{"formula": "MgHg7SSe7", "sg": "P3m1, no. 156", "xc": "PBEsol", "energy of formation [eV/atom]": -0.3}
{"formula": "Cs4Rb2PAs", "sg": "P-6m2, no. 187", "xc": "LDA", "remark": "doubtful: it includes the strain energy of another functional's geometry", "energy of formation [eV/atom]": -0.3}
{"formula": "ZrWNb2", "sg": "Fm-3m, no. 225", "xc": "HSE06", "remark": "doubtful: it includes the strain energy of another functional's geometry", "energy of formation [eV/atom]": 0.1}
{"formula": "LaNiCuSi", "sg": "P-6m2", "xc": "PET-OMat-S (machine-learned potential)", "energy of formation [eV/atom]": -0.5}